First-principles data

Within r2SCAN+rVV10, one Kr atom in Si36N22C28H54 model of a-SiCN:H at 39 at% H (at the transition state in the bottleneck of one simulation cell, centered 2 Å from the nearest atom of the unperturbed glass, shortest contact Kr···H 2.26 Å) (remark: the glass is a bond-switching model) is found to have a highest harmonic normal-mode frequency of the gas species with the glass network fixed of 150 cm-1 and a 2nd highest harmonic frequency of the guest (host atoms fixed) of 100 cm-1. Within rev-vdW-DF2, the band of the antisymmetric N-H stretch of weakly hydrogen-bonded NH2 bonded to Al (3 modes per cell) at the reacting site after the step N-H* + HfCl4 → N-HfCl3* + HCl on AlN(10-10) surface with each top-layer Al capped by one NH2 and each top-layer N by one H (lateral cell size 0.9 nm²) (remark: not checked against measurements; the product may have lower forms) is found to have an infrared intensity per cell for polarization perpendicular to the surface of 1.0 km/mol. A copper dopant on an aluminum site (Cu_Al) in L12 Al3Sc was studied in r2SCAN meta-GGA (remark: not checked against measurements), where its lowest principal value of the force dipole tensor (positive when it dilates the crystal) equals -3.0 eV, its second-largest principal component of the elastic dipole tensor (positive if the defect expands the lattice) equals -1.7 eV and its maximum eigenvalue of the elastic dipole tensor P_ij (positive = expansive) equals -1.7 eV. CH3CC* → CH2CC* + H* on Ni(111) was studied in r2SCAN+rVV10//rev-vdW-DF2 (remark: the same calculation in rev-vdW-DF2 missed its lab check), where its activation energy from the adsorbed reactant equals 0.79 eV. a parallel bilayer of HfS2 on GaS in AbbA BcA stacking (sites lettered from the bottom, anions in capitals, strained to a common lattice) was studied in rev-vdW-DF2 (remark: not checked against measurements; sensitive to the choice of valence shells), where its interlayer separation measured between the facing planes of atoms equals 3.048 Å. Within HSE06 on r2SCAN+rVV10 geometries, the 180° domain wall on (100) in polar orthorhombic (Pca21) Hf0.5Zr0.5O2 (with the tetragonal pattern kept and the polar layers in register, cations ordered in planes that alternate along c, at -1% biaxial strain across the polar axis) (remark: not checked against measurements) is found to have a computed band gap (of a single domain, on the supercell's k-mesh) of 5.64 eV, a computed band gap (with the walls, on the supercell's k-mesh) of 5.32 eV, a valence band maximum relative to that of a single domain of 0.18 eV and a change in conduction band minimum from the single-domain value of -0.13 eV. the aqueous cleavage of the Si-O bond of SiH3-OSiH3 (a cluster model of hydrogen silsesquioxane) by HF with H3O⁺ (3 further explicit waters, etchant at 1 mol/L, its parts already together, an alternative to the lowest path found, associative path) was studied in PBE0-D3(BJ)/SMD//B3LYP-D4 (remark: this method missed its lab check; rough, as a constrained structure stands in for a saddle), where its ΔG‡ at 25 °C (maximum rise in G from the reactants or any prior minimum) equals 61.5 kJ/mol. Mo adatom on free-standing monolayer phosphorene was studied in HSE06 hybrid DFT (remark: the same atoms are lower as another defect; such sites, shapes and spins missed their lab check), where its net Bader charge of Mo in the 0 charge state equals 0.84 e, its total spin magnetization for charge state -1 equals 1 μ_B, its minimum Mo–P distance for defect charge -1 equals 2.21 Å and its net Bader charge of Mo in the -1 charge state equals 0.73 e.